Computed values

potassium vanadium tungsten oxide KVWO₆ in Cc, No. 9; HSE06; calculated band gap: 3.84 eV
PbIBr in Pnma; r2SCAN+rVV10 (remark: without LO-TO splitting); top optical phonon: 135 cm⁻¹
Ge1 P1 Pd2 Sr2 in P-6m2, No. 187; r2SCAN+rVV10; density: 5.93 g/cm³; cohesive energy: 4.31 eV/atom; states at Fermi level: 0.579 per eV per atom
ScHfN2 in P4/mmm; r2SCAN; volume: 11.4 Å³ per atom
I1 K5 Sb2 in I4/mcm, No. 140; r2SCAN; electron mass in the lightest direction: 0.29 mₑ; electron mass in the heaviest direction: 1.11 mₑ; density-of-states mass of the electrons: 0.70 mₑ; electrons' distance to the next band at their edge: 1.24 eV; electrons' least distance to the next band, among the states near their edge: 1.05 eV; hole mass in the lightest direction: 2.13 mₑ
Al1 Ge1 Lu1 O5 in Pbam, No. 55; an optimally tuned hybrid (PBE-based); tuned share of exact exchange at short range: 29.9 %; spread of the Wannier function that it's tuned on: 1.02 Å²
La1 Li2 N3 Si1 in C2/m, No. 12; r2SCAN; volume: 12.9 Å³ per atom
LiAlCl4 in Pc; r2SCAN+rVV10; density: 1.96 g/cm³; energy above competing phases: -6 meV/atom; cohesive energy: 3.72 eV/atom